First-principles data

Y3Al in Pm-3m, no. 221, (311) face, 8.5 Å thick film; DFT-PBEsol; density of states within about 0.2 eV of the Fermi energy 1.466 states/eV per atom
CoSeS in P213, (001) surface, 11.1 Å film; v2-sregTM; density of states within about 0.2 eV of the Fermi energy 0.622 states/eV per atom
BaAuBiSe3 in P21/m, no. 11, (010) face, 4.2 Å thick film; DFT-PBEsol (remark: doubtful: the cells may differ in a second way, such as a distortion that only some of them made, so their differences needn't come from the stated change); calculated band gap 1.44 eV
Tl4ZrTe4 in C2/m, no. 12, iodine incorporated on the tellurium sublattice (next to 4 Tl and 2 Zr), substituted fraction x = 1/12; DFT (LDA) (remark: doubtful: it includes the strain energy of another functional's geometry); ΔE_sub -0.61 eV
BaLaAu2Zn2 in P-3m1, no. 164, gallium incorporated on the zinc sublattice, 12.5% Ga doping; DFT-PBEsol; density of states within about 0.4 eV of the Fermi energy 0.704 states/eV per atom
CaScSe2 in P4/mmm, no. 123, (110) face, 14.0 Å thick film; DFT-r2SCAN; density of states within about 0.2 eV of the Fermi energy 0.447 states/eV per atom
BaYBi in I4/mmm, (100) surface, 7.3 Å film; DFT-PBEsol; density of states within about 0.2 eV of the Fermi energy 1.131 states/eV per atom
Sc2W2C3 in C2/m, no. 12, (001) face, 15.5 Å thick film; DFT-HSE06; WF 4.42 eV
Sc2InSe in P63/mmc, no. 194, (11-20) face, 5.4 Å thick film; DFT-PBEsol; density of states within about 0.2 eV of the Fermi energy 0.951 states/eV per atom
BaPt2Cu3 in P6/mmm, no. 191; DFT-r2SCAN; unit-cell parameter a 5.508 angstrom; c lattice constant 4.077 angstrom; theoretical density 11.13 g/cm³; average nearest-neighbor distance 2.684 angstrom; mean nearest-neighbour (NN) distance of copper for a coordination number of 8 2.670 angstrom
CsInBr3 in Fm-3m, no. 225, (110) face, 16.1 Å thick film; DFT-PBEsol; ionization energy 5.13 eV
Ag3Au3O4 in R-3m, no. 166; SCAN; calculated band gap 0.00 eV